Simulation summary

Compound  Symmetry  System  Method  Remark  Result
elemental silicon  P63/mmc  (0001) intrinsic stacking fault with ...ABABCACA... stacking  PBEsol on r²SCAN geometries  -  fault energy per unit area -60.6 mJ/m²
reaction Ru(PhEt)(chd)* → Ru(cyclo[C(CHCH3)CHCHCHCHCH])(chd)* + H* on Ru(0001) precovered with 1.3 PhEt per nm²  -  1.59 nm² cell, PhEt: ethylbenzene, chd: 1,3-cyclohexadiene  r²SCAN+rVV10//rev-vdW-DF2  the same calculation in rev-vdW-DF2 missed its lab check on clean surfaces' barriers; any barrier to entering the layer is left out  apparent activation barrier, referenced to the gas-phase reactant -1.28 eV
1,3-dimethylimidazol-2-ylidene adsorbed on amorphous SiO2 with 4.1 OH per nm²  -  non-dissociative adsorption, θ = 0.69 nm⁻²  HSE06-D3//r²SCAN+rVV10  the same calculation in r2SCAN+rVV10 missed its lab check; one small patch, and a learned potential made the glass; the surface is metastable, as it has a lower form; at best metastable, as a reacted form is lower in r2SCAN+rVV10  energy of adsorption, negative when adsorption is favorable -1.29 eV
bare Cu(111) versus AlN(0001), with NH2 on three in four of the top Al atoms and NH3 on the rest  -  initial uptake of HfCl4 after the inhibitor butylphosphonic acid (100 Pa; a full layer wherever it stays), P_prec = 10 Pa  transition-state theory on rev-vdW-DF2//r²SCAN+rVV10 (no better than guessing on published processes)  this method missed its lab check on sticking probabilities; first steps on ideal surfaces, not a film's selectivity; the limits are for a further step that takes 1 s or no time; this approach missed its lab check on selectivity; uptake on Cu(111) is rough  lower limit of the common logarithm of the Cu(111)-to-AlN uptake-rate ratio at 150 °C -18.9; lower limit of the common logarithm of the Cu(111)-to-AlN uptake-rate ratio at 250 °C -17.5; lower limit of the common logarithm of the Cu(111)-to-AlN uptake-rate ratio at 350 °C -16.5; upper limit of log10 of the uptake rate on Cu(111) over that on AlN at 150 °C -12.3; upper limit of log10 of the uptake rate on Cu(111) over that on AlN at 250 °C -9.7; upper limit of log10 of the uptake rate on Cu(111) over that on AlN at 350 °C -7.8
a-InGaZnO4 functionalized with OH at 6.9 groups/nm²  -  C atom (bonded to O and 2 C) of intact adsorbed hexafluoroacetylacetone (enol), surface coverage 0.86 nm⁻²  HSE06 ΔSCF on r²SCAN+rVV10 geometries  its lab check passed, but had no case like this; one small patch, and a learned potential made the glass; the surface is metastable, as it has a lower form; at best metastable, as a reacted form is lower; a bond of the surface opens  C 1s XPS peak position on a binding-energy scale zeroed at the adsorbate-free surface's vacuum level and calibrated with one measured line 291.80 eV
amorphous Al2O3 with 7.2 OH per 100 Å² of surface  -  inhibitor layer of ethanethiol (bound by EtSH + OH* → C2H5S* + H2O), 1.11 nm² surface unit cell  optB88-vdW//r²SCAN+rVV10  r2SCAN+rVV10 missed its lab check on layers' densities and losses; one patch of a glass that a learned potential made; the slab has a lower form  stepwise reaction energy per added molecule for a coverage increase from 0 to 0.9 molecules/nm² 0.15 eV; stepwise reaction energy per added molecule for a coverage increase from 0.9 to 1.8 molecules/nm² 0.10 eV; stepwise reaction energy per added molecule for a coverage increase from 1.8 to 2.7 molecules/nm² 0.02 eV; stepwise reaction energy per added molecule for a coverage increase from 2.7 to 3.6 molecules/nm² 0.01 eV
AlN(10-10) surface carrying 2.2 adsorbed hydrogen atoms per nm², with no adsorbates beforehand  -  reaction 1/2 H2(g) → H(surface), surface unit cell of 0.93 nm²  HSE06//r²SCAN+rVV10  not checked against measurements  integral reaction energy at this coverage, averaged from zero coverage -0.85 eV
SiO2 on (001) germanium  -  model's 29 Si atoms bonded to four O in the amorphous SiO2 in a stack  PBEsol on HSE06 geometries  atoms' shifts narrowly missed their lab check; one small model of the interface; the frozen core made Si's shifts 12% too large in test molecules  average initial-state binding-energy shift ΔEB of the Si 2p level from its mean in the interior of the amorphous SiO2 -0.07 eV; min. initial-state Si 2p CLS (vs. a-SiO2 interior average) -0.38 eV; highest initial-state Si 2p binding energy shift with respect to the average inside the a-SiO2 0.27 eV
aqueous-phase C3H4N2  -  singlet, protonated at ring N; ligand, in any protonation state: pyrazole  ωB97M-V/SMD//B3LYP-D4 with no outer waters  -  intrinsic atomic orbital (IAO) charge of the most negative donor atom -0.34 e; intrinsic atomic orbital (IAO) charge of the most positive hydrogen 0.366 e
monoclinic (P21/c) Hf0.5Zr0.5O2 with Er on 18.8% of the cation sites and compensating vacancies on 4.69% of the O sites  -  stress-free, one quasi-random Hf13Zr13Er6O61 cell  r²SCAN+rVV10  -  average AIM (Bader) charge of Er 2.20 e; average AIM (Bader) charge of Hf 2.72 e; average AIM (Bader) charge of Zr 2.66 e; average AIM (Bader) charge of O -1.36 e
MoH2Cp2 adsorbed on Mo(110) precovered with 11.4 O per nm²  -  1.75 nm² surface supercell  optB88-vdW//rev-vdW-DF2  the same calculation in rev-vdW-DF2 missed its lab check on clean surfaces; the layer has a lower arrangement that the search missed  Ead (negative = bound) -1.82 eV
gaseous tBu  -  name: tert-butyl radical  CCSD(T)//ωB97X-D3(BJ)  -  AIE 6.80 eV
gas-phase reaction GaI3 + H2O → GaI2(OH) + HI  -  -  transition-state theory on PBE0-D3(BJ)  not checked against measurements; the saddle lies below the separated products; the barrier from the reactants' complex may be much higher  log10 k_eff (s⁻¹) per molecule at 100 Pa co-reactant pressure and 200 °C -3.1; log10 k_eff (s⁻¹) per molecule at 100 Pa co-reactant pressure and 300 °C -1.9; log10 k_eff (s⁻¹) per molecule at 100 Pa co-reactant pressure and 400 °C -1.1
ferroelectric orthorhombic hafnium dioxide  -  (V_{O} + V_{Hf}) complex, charge -1, spin 1/2, on the O site with 3 Hf at a mean 2.10 Å, about C1 symmetry, nucleus: O with 3 Hf at 2.09 to 2.10 Å, 2.71 Å from the atom with the most spin  DFT-HSE06  this charge is never the stable one; the electron may be partly the host's own  ¹⁷O principal hyperfine coupling constant (smallest in magnitude) -1.59 MHz; principal component of A(¹⁷O) with the second-largest magnitude -1.85 MHz; ¹⁷O HFC principal value Aii (greatest in magnitude) -12.5 MHz; A_iso^core(¹⁷O) 2.81 MHz
amorphous GaZnO_x (Ga/Zn = 2/1)  -  H atom (neighbours Zn at 1.74 Å (which has 4 O), Zn at 1.79 Å (3 O), Zn at 2.07 Å (4 O); nearest O at 2.46 and 2.54 Å) at interstitial H (charge 0; as H on metal; nearest metals Zn at 1.7 Å, Zn at 1.8 Å, Zn at 2.1 Å, Ga at 3.3 Å and Ga at 3.5 Å)  HSE06 on r²SCAN geometries  a learned potential made the glass; this form is never the stable one in HSE06  s contribution to the local spin moment in the PAW sphere 0.138 electrons
adsorbed TiBr4 on the distorted bare c-TaN(100) surface  -  non-dissociative adsorption, θ = 0.65 nm⁻²  r²SCAN+rVV10  the thin slab distorts; the surface is metastable, as it has a lower form  distortion energy of the surface on adsorption 1.37 eV; adsorbate preparation energy 3.32 eV; interaction energy between the distorted adsorbate and distorted surface -9.99 eV; E_ads,nl (nonlocal dispersion part of the adsorption energy) -0.87 eV; zero-point vibrational energy difference upon adsorption 0.02 eV; highest adsorbate harmonic frequency 272 cm-1
In2O3 in its bulk form  Ia-3  etch reaction 1/2 In2O3(s) + 3 HCl(g) + 2 THF(g) → InCl3(THF)2(g) + 1.5 H2O(g)  RPBE//r²SCAN+rVV10  only r2SCAN+rVV10 has a lab check's verdict  net reaction energy per atom removed -2.09 eV
w-AlN with 6.25% Zr and 2.08% compensating vacancies on the cation sublattice  -  zero stress, one Al44Zr3N48 special quasirandom structure (SQS)  r²SCAN+rVV10  -  effective coordination number of Al 4.0; mean Al bond length 1.892 Å; effective coordination number of Zr 3.9; mean Zr bond length 2.055 Å; effective coordination number of N 3.9; mean N bond length 1.898 Å
wurtzite AlN:Mg,Hf (12.5 cation% Mg, 12.5 cation% Hf, substituted as whole cation columns along c)  -  Al36Mg6Hf6N48 periodic cell, no epitaxial constraint, relaxed lattice  DFT (LDA)  the same calculation in r2SCAN+rVV10 missed its lab check  kt2 (electromechanical coupling) 14.1 %
Al-terminated CsCl-type NiAl(100) under a thin melt-quenched Ta layer  -  layer areal density 26 atoms/nm², average of 2 samples, 131 Å² in-plane cell  LAK + Boltzmann transport  the same calculation in r2SCAN missed its lab check on pure metals; a learned potential made the layer; so thin a layer can crystallize, which makes the result depend on the cell  non-specularity 1 − p of electron scattering (0 if specular) 0.746; surface-scattering contribution to the resistivity–thickness product per surface, thick-film limit 8.42 μΩ cm nm
Cl–Tc pair (neutral atoms, isolated)  -  projectile: Cl, target: Tc at rest, energy: lab frame, scattering: classical, potential: repulsive part, state: lowest found  scalar-relativistic r²SCAN  not checked against measurements  nuclear stopping cross-section Sn(E) at E = 136 eV 203 eV Å²; nuclear stopping cross-section Sn(E) at E = 409 eV 379 eV Å²; nuclear stopping cross-section Sn(E) at E = 1362 eV 653 eV Å²; nuclear stopping cross-section Sn(E) at E = 4086 eV 947 eV Å²
aqueous cleavage of the Si-O bond of SiF2-O in the ring SiF2O(SiH2O)2 (a cluster model of strained SiO2) by water  -  model with 3 extra explicit waters, reacting associatively in pure water  ωB97M-V/SMD//B3LYP-D4  this method missed its lab check  Gibbs free energy of the reactant complex relative to the separated reactants at 25 °C 16.3 kJ mol⁻¹; Gibbs energy of activation Δ‡G for TS1 measured from the isolated reactants (formation of the Si-O bond, 25 °C) 35.7 kJ mol⁻¹; Gibbs energy change from the separated reactants to the first intermediate (adduct) at 25 °C 30.5 kJ mol⁻¹; Gibbs free energy of the second transition state (H transfer) relative to the separated reactants at 25 °C 32.6 kJ mol⁻¹; G(INT2, adduct) − G(separated reactants) at 25 °C 32.4 kJ mol⁻¹; Gibbs energy of the third activated complex (breaking of the Si-O bond and transfer of H) minus that of the separated reactants at 25 °C 36.3 kJ mol⁻¹
gaseous HfCl3(StBu)  -  name: (tert-butanethiolato)trichlorohafnium  ωB97M-V//ωB97X-D3(BJ)  -  weight of S-centered 3p orbitals in the vertical-ionization hole orbital 78 %; weight of Hf-centered 5d orbitals in the vertical-ionization hole orbital 8 %; weight of Cl-centered 3p orbitals in the vertical-ionization hole orbital 5 %; RMS radius of the orbital vacated by vertical ionization 1.7 Å
glassy Ga2O3  -  O atom (bonded to 3 Ga at 1.86 to 2.09 Å), defect-free quenched configuration #1  DFT-r2SCAN  such values missed their lab check; a learned potential made the glass; the sign means little, as η is near 1  nuclear quadrupole coupling constant C_Q of ¹⁷O -4.81 MHz; quadrupolar asymmetry parameter ηQ 0.92